Calculated properties

Crystal & Case & Functional & Remark & A$_{iso}$(²⁹Si) [MHz] & ²⁹Si anisotropic HFCC A$_{aniso}$ (A∥ = A$_{iso}$ + 2A_aniso) [MHz] \\
\hline
silicon & substitutional cobalt, charge 0, spin 1/2, about C3v symmetry, nucleus: Si with 1 Co at 2.33 Å and 3 Si at 2.34 to 2.38 Å, 2.33 Å from the atom with the most spin, mean of 3 alike & HSE06 hybrid DFT & not fully relaxed; may be spin-contaminated; the isotropic part lacks core polarization & 99.6 & 23.3 \\